[DFT (PBEsol)] orthorhombic Fe₁₃InGa₂ in Amm2, orthorhombic: formation energy from the elements = 0.01 eV per atom